TiCo5 [F-43m]
functional: r²SCAN
remark: doubtful
formation energy: -0.11 eV atom⁻¹

Sr2Ag2CoO2Se2 [I4/mmm]
functional: PBEsol
formation energy: -1.31 eV atom⁻¹